{"formula": "cubic Al₄TaHf", "sg": "#216", "case": "neutral missing Ta atom, pure-element reservoirs, 24-atom supercell", "xc": "r2SCAN-L", "ΔEf [eV]": 2.46}
{"formula": "Zn2SnSe4", "sg": "P-42m", "case": "neutral Zn vacancy, 28-atom cell, from the pure elements", "xc": "LAK", "remark": "doubtful: it includes the strain energy of another functional's geometry", "ΔEf [eV]": 3.22}
{"formula": "Pd12In3Sb", "sg": "P4/mmm", "case": "neutral In vacancy (site 2 of 2), 32-atom cell, from the pure elements", "xc": "HSE06", "remark": "doubtful: it includes the strain energy of another functional's geometry", "ΔEf [eV]": 3.96}
{"formula": "rhombohedral NiTeS₂", "sg": "#166", "case": "neutral missing S atom, pure-element reservoirs, 28-atom supercell", "xc": "LDA", "remark": "doubtful: it includes the strain energy of another functional's geometry", "ΔEf [eV]": 1.13}
{"formula": "orthorhombic Al₂GaCuIr₂Ti₃", "sg": "#38", "case": "neutral Ti-on-Ir antisite, pure-element reservoirs, 27-atom supercell", "xc": "SevenNet-0 (machine-learned potential)", "ΔEf [eV]": 1.67}
{"formula": "orthorhombic AlIn₂P₃", "sg": "#21", "case": "neutral Al interstitial, pure-element reservoirs, 24-atom supercell", "xc": "optB88-vdW", "remark": "doubtful: it includes the strain energy of another functional's geometry", "ΔEf [eV]": 3.73}
{"formula": "tetragonal AlZn₄Pd₃La₂", "sg": "#115", "case": "neutral Pd-on-Zn antisite (site 2 of 3), pure-element reservoirs, 30-atom supercell", "xc": "PET-MAD-S 1.6 (machine-learned potential)", "ΔEf [eV]": -0.06}
{"formula": "ordered W₀.₅Mo₀.₅S₂", "case": "neutral S-on-Mo antisite in a sheet, pure-element reservoirs, 24-atom supercell", "xc": "PET-OMAD-S+D3(BJ) (machine-learned potential)", "ΔEf [eV]": 5.31}
{"formula": "RhPtNiAl3", "sg": "P4mm", "case": "neutral Al-on-Pt antisite, 24-atom cell, from the pure elements", "xc": "r2SCAN+SOC", "ΔEf [eV]": 1.89}
{"formula": "CrNiP", "sg": "P-62m", "case": "neutral Ni-on-Cr antisite, 27-atom cell, from the pure elements", "xc": "r2SCAN", "remark": "doubtful", "ΔEf [eV]": 0.43}
{"formula": "rhombohedral MoTiS₃Se", "sg": "#160", "case": "neutral O at an interstitial site, pure-element reservoirs, 24-atom supercell", "xc": "rev-vdW-DF2", "ΔEf [eV]": -1.88}
{"formula": "trigonal InB₃N₄", "sg": "#156", "case": "neutral missing B atom (site 2 of 3), pure-element reservoirs, 32-atom supercell", "xc": "HSE06", "remark": "doubtful: it includes the strain energy of another functional's geometry", "ΔEf [eV]": 7.87}
{"formula": "monoclinic MnSb₄Se₇", "sg": "#12", "case": "neutral missing Sb atom (6-fold site), pure-element reservoirs, 36-atom supercell", "xc": "r2SCAN", "remark": "not the ground state; doubtful", "ΔEf [eV]": 1.89}
{"formula": "In2Ga2PSb3", "sg": "P3m1", "case": "neutral Ga vacancy (next to 1 P and 3 Sb), 32-atom cell, from the pure elements", "xc": "MS0", "remark": "doubtful: it includes the strain energy of another functional's geometry", "ΔEf [eV]": 2.54}
{"formula": "Y3Al4Ge2", "sg": "P31m", "case": "neutral Al-on-Ge antisite, 27-atom cell, from the pure elements", "xc": "BEEF-vdW", "remark": "doubtful: it includes the strain energy of another functional's geometry", "ΔEf [eV]": 0.66}
{"formula": "orthorhombic Co₉NbTaTi", "sg": "#38", "case": "neutral missing Co atom (next to 8 Co, 2 Nb and 2 Ti), pure-element reservoirs, 24-atom supercell", "xc": "PBEsol", "remark": "doubtful: the cells may differ in a second way, such as a distortion that only some of them made, so their differences needn't come from the stated change", "ΔEf [eV]": 2.19}
{"formula": "tetragonal Sn₂Ir₂Ca", "sg": "#129", "case": "neutral missing Ir atom (4-fold site), pure-element reservoirs, 30-atom supercell", "xc": "LDA", "remark": "doubtful: it includes the strain energy of another functional's geometry", "ΔEf [eV]": 0.46}
{"formula": "Zr5N5O2", "sg": "C2/m", "case": "neutral N interstitial, 36-atom cell, from the pure elements", "xc": "r2SCAN", "ΔEf [eV]": 2.30}
{"formula": "trigonal MnRa₂F₆", "sg": "#164", "case": "neutral H at an interstitial site, pure-element reservoirs, 27-atom supercell", "xc": "r2SCAN", "ΔEf [eV]": 2.68}
{"formula": "orthorhombic GeSiCSn", "sg": "#24", "case": "neutral Ge-on-Sn antisite, pure-element reservoirs, 32-atom supercell", "xc": "PBEsol+D3(BJ)", "remark": "doubtful: it includes the strain energy of another functional's geometry", "ΔEf [eV]": -0.11}
{"formula": "orthorhombic ordered Mg₀.₅Zn₀.₅O", "sg": "#21", "case": "neutral missing Mg atom (site 2 of 2), pure-element reservoirs, 24-atom supercell", "xc": "PBEsol", "ΔEf [eV]": 8.11}
{"formula": "orthorhombic ordered Ag₇Sn₀.₅Ge₀.₅", "sg": "#38", "case": "neutral missing Ag atom (site 3 of 7), pure-element reservoirs, 32-atom supercell", "xc": "PET-MAD-S 1.6 (machine-learned potential)", "ΔEf [eV]": 0.79}
{"formula": "W2TiMoSi4", "sg": "Pmm2", "case": "neutral Ti vacancy (next to 6 Si, 2 Ti and 4 W), 32-atom cell, from the pure elements", "xc": "r2SCAN", "ΔEf [eV]": 2.19}
{"formula": "CsKCd2P2", "sg": "P-3m1", "case": "neutral P vacancy, 24-atom cell, from the pure elements", "xc": "MACE-MPA-0 (machine-learned potential)", "ΔEf [eV]": 2.02}
{"formula": "monoclinic AlIn₃N₃As", "sg": "#6", "case": "neutral missing In atom (site 3 of 3), pure-element reservoirs, 32-atom supercell", "xc": "OFR2", "remark": "doubtful: it includes the strain energy of another functional's geometry", "ΔEf [eV]": 1.80}
{"formula": "monoclinic InTl₂RbBr₄", "sg": "#10", "case": "neutral missing Tl atom (site 2 of 2), pure-element reservoirs, 32-atom supercell", "xc": "HSE06", "remark": "doubtful: it includes the strain energy of another functional's geometry", "ΔEf [eV]": 1.71}
{"formula": "tetragonal Pt₁₂MnTi₃", "sg": "#123", "case": "neutral missing Ti atom (site 1 of 2), pure-element reservoirs, 32-atom supercell", "xc": "SevenNet-0 (machine-learned potential)", "ΔEf [eV]": 3.32}
{"formula": "orthorhombic PBr₅", "sg": "#57", "case": "neutral missing Br atom (site 1 of 4), 48-site supercell, μ_Br at the Br-rich limit", "xc": "r2SCAN", "remark": "doubtful: it includes the strain energy of another functional's geometry", "ΔEf [eV]": 1.71}
{"formula": "cubic Al₂LaBaO₆", "sg": "#225", "case": "neutral missing La atom, pure-element reservoirs, 40-atom supercell", "xc": "HSE06", "remark": "doubtful: it includes the strain energy of another functional's geometry", "ΔEf [eV]": 15.20}
{"formula": "monoclinic IrRu", "sg": "#8", "case": "neutral Ir-on-Ru antisite (site 4 of 5), 30-site supercell, μ_Ir at the Ir-rich limit", "xc": "PET-MAD-S 1.6 (machine-learned potential)", "ΔEf [eV]": -0.05}
{"formula": "Ti2RhSi2", "sg": "P4/mbm", "case": "neutral Rh vacancy, 30-atom cell, from the pure elements", "xc": "PET-OMat-S (machine-learned potential)", "ΔEf [eV]": 3.36}
{"formula": "hexagonal TiMoTe₄", "sg": "#187", "case": "neutral Te-on-Ti antisite, pure-element reservoirs, 24-atom supercell", "xc": "LDA", "remark": "doubtful: it includes the strain energy of another functional's geometry", "ΔEf [eV]": 2.66}